DFT results

Crystal & Space group & Case & Functional & Remark & Zero phonon line (electron capture at charge +2) [eV] & Relaxation energy (electron capture at charge +2) [eV] & Mean phonon energy (electron capture at charge +2) [meV] & Lower bound on the Huang Rhys factor (electron capture at charge +2) & Classical barrier to nonradiative capture (electron capture at charge +2) [eV] & Emission peak if radiative (electron capture at charge +2) [eV] \\
\hline
MgGeN2 & Cm & Ce-for-Mg substitution (Ce_Mg), 2a site at (0.25, 0, 0.75) & r2SCAN with HSE06 band edges & further charges may be stable & 1.58 & 0.51 & 76 & 6.7 & 0.56 & 1.07 \\